Simulation summary

compound	system	functional	remark	nuclear quadrupole coupling constant C_Q of ⁶⁷Zn [MHz]
amorphous-phase InGaZnO4	Zn atom (bonded to 5 O; 2.40 Å from the defect) at interstitial H (charge -1; as a hydroxyl; nearest metals Zn at 2.4 Å, In at 2.6 Å, In at 2.6 Å, Zn at 2.8 Å and In at 3.2 Å)	LAK on r²SCAN geometries	such values missed their lab check; a learned potential made the glass; it may ionize in a larger cell; metals trap two of the electrons, and in HSE06 such forms are almost never as stable as charge +1; includes a lasting rearrangement of the glass	-14.6